Calculated properties

orthorhombic Ca7N6Ru (Pbcn) / HSE / calculated band gap 1.2 eV
Sr2ScAlO5 (Cmc21) / HSE / calculated band gap 5.6 eV
rhombohedral CsI6U (R-3) / HSE / calculated band gap 1.9 eV
monoclinic AmBr4La (C2/c) / r²SCAN+rVV10 / calculated band gap 0.4 eV
orthorhombic CuGe4K3 (Pmmn) / HSE / calculated band gap 1.3 eV
tetragonal As4MgPt3Sr2 (P-4m2) / HSE / calculated band gap 0.0 eV
monoclinic Bi2La6SnTe3 (C2/m) / r²SCAN+rVV10 / calculated band gap 0.0 eV
monoclinic CoKO8S2 (C2/m) / r²SCAN+U / calculated band gap 1.2 eV